Computed values

| Compound | System | Theory | Remark | Energy released on adsorbing a free atom from vacuum (positive if exothermic) [eV] |
|---|---|---|---|---|
| lone Mn ad-atom directly on InP(110), with no layer in between | non-reacted adsorption configuration | PBEsol | the same calculation in r2SCAN+rVV10 missed its lab check; the intact adatom is only metastable | 2.79 |